DFT results

Compound, Case, Theory, Remark, Result
organosilicate glass (SiCOH) with one methyl group to three Si (modelled as Si30C10O55H30), "reaction Si-O + CH3OH → Si-OCH3 + H-O of one molecule with one Si-O bond, at one 1.62 Å bond picked as typical, with the attacked Si bonded to 4 O, and the leaving O to 2 Si at an angle of 136° to the bond", rev-vdW-DF2 on r2SCAN+rVV10 geometries, "barely checked against measurements; the glass is a bond-switching model; probably about 0.2 eV too low, to judge by coupled cluster on molecules; the highest of 2 saddles", ΔE‡ (relative to the separated gas molecule and glass) 1.44 eV; activation energy E_a from the lowest-energy pre-reaction state at the bond 1.37 eV
amorphous SiOCN with 11 at.% H (Si40O40N18C10H14 model), "reaction Si-O + HBr → Si-Br + H-O of one molecule with one Si-O bond, at one 1.62 Å bond picked as typical, with the attacked Si bonded to 3 O and 1 N, and the leaving O to 2 Si at an angle of 120° to the bond", PBE0-D3(BJ) on r2SCAN+rVV10 geometries, "barely checked against measurements; the glass is a bond-switching model; probably about 0.2 eV too low, to judge by coupled cluster on molecules; the highest of 2 saddles; the attacked bond doesn't fully break; the search may have missed a lower form", ΔE‡ (relative to the separated gas molecule and glass) 2.31 eV; activation energy E_a from the lowest-energy pre-reaction state at the bond 2.81 eV
amorphous Zn2SiO4, "reaction Zn-O + H2 → Zn-H + H-O of one molecule with one Zn-O bond, lowest found in a search over such bonds", r2SCAN on r2SCAN+rVV10 geometries, "barely checked against measurements; a learned potential made the glass; probably about 0.2 eV too low, to judge by coupled cluster on molecules; the search is unsure in glasses with a metal; reducing the cations instead may be far more favourable; the attacked bond doesn't fully break; a higher saddle may lie on the way", ΔE‡ (relative to the separated gas molecule and glass) 0.12 eV
H12Si108 model of a-Si:H with 10% H, "reaction Si-H + HCl → Si-Cl + H2 of one molecule with one Si-H bond, at one 1.49 Å bond picked for a low transition state, with the attacked Si bonded to H at 1.49, Si at 2.34, Si at 2.36 and Si at 2.37 Å, and the leaving H to 1 Si", r2SCAN on r2SCAN+rVV10 geometries, "barely checked against measurements; a learned potential made the glass; other bonds change too; some cells of the glass have a lower form; probably about 0.2 eV too low, to judge by coupled cluster on molecules; the highest of 3 saddles; a higher saddle may lie on the way", ΔE‡ (relative to the separated gas molecule and glass) 1.08 eV
porous organosilica glass (SiCOH) with Me/Si = 2/3 (simulation cell: Si27C18O45H54), "reaction Si-CH3 + CH3OH → Si-OCH3 + CH4 of one molecule with one Si-CH3 bond, at one 1.84 Å bond picked as typical, with the attacked Si bonded to 3 O and 1 C, and the leaving C to 3 H and 1 Si at angles of 109°, 111° and 112° to the bond", PBE0-D3(BJ) on r2SCAN+rVV10 geometries, "barely checked against measurements; the glass is a bond-switching model; probably about 0.2 eV too low, to judge by coupled cluster on molecules", ΔE‡ (relative to the separated gas molecule and glass) 1.78 eV; activation energy E_a from the lowest-energy pre-reaction state at the bond 2.30 eV
borosilicate glass with four B to 15 Si (modelled as Si30B8O72), "reaction B-O + HCl → B-Cl + H-O of one molecule with one B-O bond, at one 1.36 Å bond picked as typical, with the attacked B bonded to 3 O, and the leaving O to 1 B and 1 Si at an angle of 149° to the bond", PBE0-D3(BJ) on r2SCAN+rVV10 geometries, "barely checked against measurements; the glass is a bond-switching model; probably about 0.2 eV too low, to judge by coupled cluster on molecules; the attacked bond doesn't fully break", ΔE‡ (relative to the separated gas molecule and glass) 0.90 eV; activation energy E_a from the lowest-energy pre-reaction state at the bond 1.13 eV
La2Hf2O7 (amorphous), "reaction Hf-O + NH3 → Hf-NH2 + H-O of one molecule with one Hf-O bond, at one typical bond", PBE0-D3(BJ) on r2SCAN+rVV10 geometries, "barely checked against measurements; a learned potential made the glass; probably about 0.2 eV too low, to judge by coupled cluster on molecules; the search is unsure in glasses with a metal; the attacked bond doesn't fully break", ΔE‡ (relative to the separated gas molecule and glass) 2.15 eV
GeSe2 (amorphous), "reaction Ge-Se + H2O → Ge-OH + H-Se of one molecule with one Ge-Se bond, at one 2.36 Å bond picked as typical, with the attacked Ge bonded to 4 Se, and the leaving Se to 2 Ge at an angle of 95° to the bond", r2SCAN+rVV10, "barely checked against measurements; a learned potential made the glass; probably about 0.2 eV too low, to judge by coupled cluster on molecules; a higher saddle may lie on the way", ΔE‡ (relative to the separated gas molecule and glass) 0.77 eV; activation energy E_a from the lowest-energy pre-reaction state at the bond 1.21 eV
amorphous GeO2, "reaction Ge-O + NH3 → Ge-NH2 + H-O of one molecule with one Ge-O bond, at one 1.76 Å bond picked as typical, with the attacked Ge bonded to O at 1.74, O at 1.75, O at 1.76 and O at 1.77 Å, and the leaving O to 2 Ge at an angle of 126° to the bond", rev-vdW-DF2 on r2SCAN+rVV10 geometries, "barely checked against measurements; a learned potential made the glass; other bonds change too; probably about 0.2 eV too low, to judge by coupled cluster on molecules; the highest of 2 saddles; the attacked bond doesn't fully break; a higher saddle may lie on the way", ΔE‡ (relative to the separated gas molecule and glass) 0.75 eV
hydrogenated amorphous silicon carbide (SiC:H) with 42% H (modelled as Si40C44H60), "reaction Si-C + HCl → Si-Cl + H-C of one molecule with one Si-C bond, at one 1.92 Å bond picked as typical, with the attacked Si bonded to 4 C, and the leaving C to 2 H and 2 Si at angles of 103°, 109° and 120° to the bond", PBE0-D3(BJ) on r2SCAN+rVV10 geometries, "barely checked against measurements; the glass is a bond-switching model; probably about 0.2 eV too low, to judge by coupled cluster on molecules", ΔE‡ (relative to the separated gas molecule and glass) 2.62 eV; activation energy E_a from the lowest-energy pre-reaction state at the bond 0.47 eV
GeS2 (amorphous), "reaction Ge-S + H2S → Ge-SH + H-S of one molecule with one Ge-S bond, at one 2.42 Å bond picked for a low product, with the attacked Ge bonded to 2 S, and the leaving S to 2 Ge at an angle of 89° to the bond", r2SCAN+rVV10, "barely checked against measurements; a learned potential made the glass; probably about 0.2 eV too low, to judge by coupled cluster on molecules; leaves out any barrier to the bond's final parting", ΔE‡ (relative to the separated gas molecule and glass) 0.82 eV; activation energy E_a from the lowest-energy pre-reaction state at the bond 0.44 eV
low-cristobalite SiO2(101) with 4.9 single silanol groups per square nanometre, "reaction O-AlEt2* + OH → O-AlEt(OH)* + Et (ligand's substitution by a radical; following O-H* + AlEt3 → O-AlEt2* + C2H6; the grafted Al is bonded to one O and one OH of the surface), 1.63 nm² cell", r2SCAN+rVV10, not checked against measurements, "ΔE_TS with reactants at infinite separation as reference -2.73 eV; E_b,rev referenced to the adsorbed products 0.15 eV; energetic span δE, max(E_j − E_i) with state j after state i, desorption included 0.32 eV"
amorphous ZrSiO4, "reaction Si-O + NH3 → Si-NH2 + H-O of one molecule with one Si-O bond, at one 1.68 Å bond picked as typical, with the attacked Si bonded to 4 O, and the leaving O to 2 Si and 1 Zr at angles of 87° and 123° to the bond", rev-vdW-DF2 on r2SCAN+rVV10 geometries, "barely checked against measurements; a learned potential made the glass; other bonds change too; probably about 0.2 eV too low, to judge by coupled cluster on molecules; the search is unsure in glasses with a metal; the highest of 3 saddles; a higher saddle may lie on the way", ΔE‡ (relative to the separated gas molecule and glass) 2.15 eV
AlN(0001) with co-adsorbed H on surrounding sites, "reaction AlCH3(g) + NH2* → NH(AlH(CH3))* (insertion in a surface bond) at a surface Al atom, H on three top atoms in four, a neighbouring Al bears H, 1.00 nm² cell", r2SCAN+rVV10, not checked against measurements; a lower path may exist; the path was followed in a higher electronic state; the surface rearranged as it relaxed, ΔE_TS with reactants at infinite separation as reference -1.59 eV; reverse activation energy 2.09 eV
OSG network (SiCOH) of composition Si22C22O33H66 with as many CH3 groups as silicon atoms, "reaction Si-O + H2S → Si-SH + H-O of one molecule with one Si-O bond, mean over 3 typical bonds", r2SCAN+rVV10, "barely checked against measurements; the glass is a bond-switching model; probably about 0.2 eV too low, to judge by coupled cluster on molecules; at some sites a higher saddle may lie on the way", ΔE‡ (relative to the separated gas molecule and glass) 1.73 eV; activation energy E_a from the lowest-energy pre-reaction state at the bond 2.02 eV
HfAl2O5 (amorphous), "reaction Al-O + H2 → Al-H + H-O of one molecule with one Al-O bond, lowest found in a search over such bonds", PBE0-D3(BJ) on r2SCAN+rVV10 geometries, "barely checked against measurements; a learned potential made the glass; probably about 0.2 eV too low, to judge by coupled cluster on molecules; the search is unsure in glasses with a metal; includes a lasting rearrangement of the glass", ΔE‡ (relative to the separated gas molecule and glass) 0.63 eV
Al2SiO5 (amorphous), "reaction Al-O + HCl → Al-Cl + H-O of one molecule with one Al-O bond, at one 1.75 Å bond picked as typical, with the attacked Al bonded to 4 O, and the leaving O to 1 Si and 2 Al at angles of 116° and 150° to the bond", r2SCAN+rVV10, "barely checked against measurements; a learned potential made the glass; probably about 0.2 eV too low, to judge by coupled cluster on molecules; the search is unsure in glasses with a metal; the attacked bond doesn't fully break; a higher saddle may lie on the way", ΔE‡ (relative to the separated gas molecule and glass) 4.11 eV; activation energy E_a from the lowest-energy pre-reaction state at the bond 0.55 eV
amorphous In2O3, "reaction In-O + H2 → In-H + H-O of one molecule with one In-O bond, at one 2.24 Å bond picked as typical, with the attacked In bonded to 6 O, and the leaving O to 4 In at angles of 97°, 99° and 111° to the bond", rev-vdW-DF2 on r2SCAN+rVV10 geometries, "barely checked against measurements; a learned potential made the glass; probably about 0.2 eV too low, to judge by coupled cluster on molecules; the search is unsure in glasses with a metal; reducing the cations instead may be far more favourable", ΔE‡ (relative to the separated gas molecule and glass) 1.83 eV; activation energy E_a from the lowest-energy pre-reaction state at the bond 0.42 eV
Cl-covered Ge(001)-2×1, "reaction SiH2(g) + Cl* → SiH2Cl* (insertion in a surface bond) at a surface Ge atom, 2.56 nm² cell", HSE06-D3(BJ)//r2SCAN+rVV10 with a ωB97M-V cluster correction, not checked against measurements; a barrierless path may exist; a lower path may exist; a structure isn't fully relaxed; other bonds change too, ΔE_TS with reactants at infinite separation as reference -0.65 eV
CaMgSi2O6 (amorphous), "reaction Si-O + HF → Si-F + H-O of one molecule with one Si-O bond, at one 1.65 Å bond picked as typical, with the attacked Si bonded to 4 O, and the leaving O to 2 Si at an angle of 121° to the bond", r2SCAN+rVV10, "barely checked against measurements; a learned potential made the glass; other bonds change too; probably about 0.2 eV too low, to judge by coupled cluster on molecules; the search is unsure in glasses with a metal", ΔE‡ (relative to the separated gas molecule and glass) 0.99 eV
hydrogenated amorphous silicon carbonitride (SiCN:H) with 21% H (modelled as Si46N32C26H28), "reaction Si-H + HCl → Si-Cl + H2 of one molecule with one Si-H bond, at one 1.5 Å bond picked as typical, with the attacked Si bonded to H at 1.50, C at 1.78, C at 1.82 and C at 1.97 Å, and the leaving H to 1 Si", rev-vdW-DF2 on r2SCAN+rVV10 geometries, "barely checked against measurements; the glass is a bond-switching model; other bonds change too; this glass's gap and easiest reactions may be those of defects; probably about 0.2 eV too low, to judge by coupled cluster on molecules", ΔE‡ (relative to the separated gas molecule and glass) 0.74 eV; activation energy E_a from the lowest-energy pre-reaction state at the bond 1.27 eV
GeSe (amorphous), "reaction Ge-Se + HCl → Ge-Cl + H-Se of one molecule with one Ge-Se bond, at one 2.55 Å bond picked for a low transition state, with the attacked Ge bonded to 2 Se, and the leaving Se to 2 Ge at an angle of 107° to the bond", rev-vdW-DF2 on r2SCAN+rVV10 geometries, "barely checked against measurements; a learned potential made the glass; probably about 0.2 eV too low, to judge by coupled cluster on molecules; the attacked bond doesn't fully break", ΔE‡ (relative to the separated gas molecule and glass) 0.30 eV; activation energy E_a from the lowest-energy pre-reaction state at the bond 0.27 eV
β-Si3N4(0001) with 6.0 NH2 and 6.0 NH per nm², "etch step (*N)2(*NH)Si(CH3) + HF(g) + H2O(g) → (*N)2SiF(CH3)···*NH2 + H2O(g) (HF adding across the Si-N back bond (to *NH), with H2O as the proton's relay), 1.50 nm² cell", RPBE//r2SCAN+rVV10, r2SCAN+rVV10 missed its lab check on barriers, saddle-point energy relative to the separated-reactant asymptote 0.99 eV; reverse energy barrier ΔE‡ relative to an intermediate 0.30 eV
InGaZnO4 (amorphous), "reaction Zn-O + H2 → Zn-H + H-O of one molecule with one Zn-O bond, mean over 3 typical bonds", r2SCAN+rVV10, "barely checked against measurements; a learned potential made the glass; probably about 0.2 eV too low, to judge by coupled cluster on molecules; the search is unsure in glasses with a metal; reducing the cations instead may be far more favourable", ΔE‡ (relative to the separated gas molecule and glass) 1.53 eV